Ag/Pd(100) (ε = +2%, T = 330 K, F = 0.1 ML/s) | VASP (PBE) | Ea for step descent 0.491 eV | log₁₀ of the island number density in cm⁻² 12.31 | exposed seed area fraction after 1 ML of deposition 9.89 % | fraction of atoms that exchange places with seed atoms 0.0 %